Ag₂HgGeSSe₃ (Cm, monoclinic), (001) in-plane biaxial strain of +1% by HSE12s -> calculated band gap 0.83 eV
YOH (R-3m, rhombohedral) by DFT (r2SCAN) -> density 4.641 g/cm³, mean distance to the nearest neighbour 2.262 Å, lattice constant a 3.762 Å, lattice constant c 18.55 Å, mean distance from the Y site to its 8 nearest neighbours 2.317 Å
W₂Ag (Fmmm, orthorhombic) by EAM (force field) -> volume 16.8 Å³/atom
ScGa2AlN4 (Pmm2), +3% uniaxial strain along [100] by hybrid DFT (HSE06) -> calculated band gap 3.62 eV